Computed values

1. strontium hexafluoroplumbate(IV) (No. 148): MGGAC calculated band gap 4.2 eV
2. La₄Ag₃Zn (No. 123), under 2 GPa pressure: optB88-vdW density of states within about 0.2 eV of the Fermi level 1.056 states/eV per atom
3. Ti₃In₅ (No. 47): AM05 density of states within about 0.2 eV of the Fermi level 0.652 states/eV per atom
4. NaSnGaF₆ (No. 149): PBEsol lowest optical phonon at the zone centre (negative if imaginary) 38.61 cm⁻¹, mean electronic relative permittivity 2.727, long-wavelength refractive index (mean over directions) 1.651, birefringence (extraordinary less ordinary index) 0.014
5. Sc₂InAlN₄ (No. 65), biaxially strained by -3% in the (100) plane, cell otherwise fixed: LDA energy relative to the unstrained cell 34.96 meV/atom, mean in-plane stress, positive in tension -18.80 GPa
6. Ga7AsSb6 (R3m): MS1 density of states within about 0.4 eV of the Fermi level 0.046 states/eV per atom
7. InAlAsP (No. 59): WC (remark: doubtful: it includes the strain energy of another functional's geometry) formation energy -0.2 eV/atom
8. BeZnSn₂As₄ (No. 82): HSE06 electron effective mass 0.08 m_e
9. VPt₂S₆ (No. 12): HSE06+D3(BJ) formation energy -0.7 eV/atom
10. InAlO₃ (No. 160), under 6 GPa pressure: r2SCAN lowest optical phonon at the zone centre (negative if imaginary) 193.3 cm⁻¹, mean lattice thermal conductivity at 300 K 37.48 W/(m K), lattice thermal conductivity across the c axis at 300 K 39.92 W/(m K), lattice thermal conductivity along the c axis at 300 K 32.60 W/(m K), mean lattice thermal conductivity at 300 K with a single isotope of each element 37.57 W/(m K)
11. Sr₂AgAuCo₂Si₄ (No. 21): SevenNet-l3i5 (machine-learned potential) volume 18 Å³/atom
12. Cs₄BaSr₃Bi₄ (No. 121), (001) biaxial strain, ε = -1.6%: PBEsol (remark: without LO-TO splitting) highest zone-center phonon 135 cm-1